According to LAK on r2SCAN geometries, an O atom (bonded to 1 Ga and 2 Zn; 3.19 Å from the defect) at an O vacancy holding one H (charge +1; as H on metal; the missing O was bonded to 1 In, 1 Ga and 1 Zn; nearest metals Ga at 2.0 Å, Zn at 2.0 Å, In at 2.5 Å, Zn at 3.2 Å and In at 3.4 Å) in amorphous InGaZnO4 (a-InGaZnO4) (remark: such values missed their lab check; a learned potential made the glass) has a ¹⁷O QCC (C_Q) of 4.99 MHz.